Calculations on PO adsorbed on Rh(100) with RPBE//rev-vdW-DF2 (remark: the same calculation in rev-vdW-DF2 missed its lab check) yield a formation energy (against H2O(g), PH3(g) and H2(g)) of -2.17 eV.